Calculated properties

formula  system  theory  remark  result
initially clean Rh(111) after adsorption of 1.3 I atoms per nm²  periodic surface cell, 0.75 nm² in area  rev-vdW-DF2//r2SCAN+rVV10  its electronic state is in doubt; r2SCAN+rVV10 missed its lab check on level shifts; r2SCAN+rVV10's magnetism here may be an artefact  surface work function 4.96 eV; ΔΦ relative to the unmodified surface -0.48 eV
aqueous cleavage of the Sn-O bond of Sn(OH)3-OGa(OH)2(H2O) (a cluster model of an oxide of In, Ga, Zn or Sn, such as IGZO or ITO) by HF with H3O⁺  3 extra explicit H2O, [preassociated etchant] = 1 M, via initial coordination of the entering group to the metal  B3LYP-D4/C-PCM  this method missed its lab check; the metal has fewer neighbors than in many solids, so may react far more easily than its film; the metal may hold too few waters; ωB97M-V's barriers on metals are below measured ones; forms with a further bridge, which can be much lower, were left out  ΔG at 25 °C from the lower to the upper of the two points defining the ωB97M-V barrier 54.9 kJ/mol
pseudomorphic Si0.5Ge0.5 on Si(001)  Ge vacancy (charge 0; 7.8 Å into the Si0.5Ge0.5 from the interface; nearest its centre are Si at 2.0 Å, Si at 2.0 Å and Ge at 2.1 Å) in a stack  PBEsol on HSE06 geometries  atoms' shifts narrowly missed their lab check; one small model of the interface  defect-induced Ge 2p core-level binding-energy shift without final-state effects, for an individual atom 3.9 Å from the defect centre -0.07 eV; defect-induced Si 2p core-level binding-energy shift without final-state effects, for an individual atom 4.0 Å from the defect centre -0.10 eV; defect-induced ΔEB(Ge 2p) (initial state, averaged over 3 atoms 4.0 Å from the defect center) -0.09 eV; defect-induced Ge 2p core-level binding-energy shift without final-state effects, for an individual atom 4.4 Å from the defect centre -0.03 eV
N-covered InP(110) at a coverage of 4.1 N atoms/nm², starting from the clean surface  reaction 1/2 N2(g) → N(surface), periodic surface cell, 1.47 nm² in area  rev-vdW-DF2//r2SCAN+rVV10  r2SCAN+rVV10 missed its lab check on metals; a rebuilt layer, which a real surface needn't reach  average reaction energy from zero to this coverage 0.11 eV; average ΔE of reaction over the coverage range from 2.7 per nm² to the present coverage 0.11 eV